- TiCu4ZnGa2 (P4/mmm): r2SCAN meta-GGA titanium 3d occupation number per atom 3.0, occupied Ti 3d band centre relative to E_F -1.85 eV, copper 3d occupation number per atom 9.7, occupied Cu 3d band centre relative to E_F -3.65 eV, zinc 3d occupation number per atom 10, occupied Zn 3d band centre relative to E_F -8.03 eV